crystal & symmetry & case & method & valence band maximum below the vacuum level [eV] \\
\hline
Cu2MgSiSSe3(010) & Cm & 4.0 Å thick film & DFT-PBEsol & 5.51 \\